First-principles data

When ordered Zn0.25Cd0.75S (space group P-43m, No. 215) is calculated with Stillinger-Weber (force field), the energy of mixing from ZnS and CdS in the F-43m structure is 16.88 meV/atom. We ran GGA-PBEsol on ordered Zn0.5Cd0.5S (space group P-4m2, No. 115) (remark: doubtful: it includes the strain energy of another functional's geometry) and found that its energy of mixing from ZnS and CdS in the F-43m structure is 21.98 meV/atom.